First-principles data

- ZrTa2Nb3 in P4/mmm, neutral vacant Zr site, 24-atom cell: r2SCAN+SOC DOS within ~0.4 eV of EF 1.358 states/eV per atom
- BaMg2TeS2 in Immm: HSE06 computed band-gap energy 1.91 eV
- MgY2CrB in P4/mmm: HSE06 DOS within ~0.4 eV of EF 0.566 states/eV per atom, spin polarisation near the Fermi level -56.33 %, G_VRH 35.95 GPa, E_VRH 90.76 GPa, elastic tensor component C11 145.8 GPa, elastic tensor component C12 20.69 GPa
- C15 TiCo2 in Fd-3m, Ce substituting for Ti, 1 in 8: rSCAN DOS within ~0.4 eV of EF 1.339 states/eV per atom
- Mn3Fe3Pt2Ni4 in P2/m: PBEsol DOS within ~0.4 eV of EF 0.949 states/eV per atom, spin polarisation near the Fermi level -16.17 %, maximum local spin moment 3.095 μ_B
- Cu2Sb3 in R-3c: LDA DOS within ~0.2 eV of EF 0.352 states/eV per atom
- (110) LiNbOsSn surface in F-43m, 13.4 Å film: PET-MAD-S 1.6 (machine-learned potential) surface formation energy 1.55 J/m²
- Pb6SSeTe4 in P1, neutral S interstitial, 36-atom cell: PBEsol max. displacement of host atoms 0.982 Å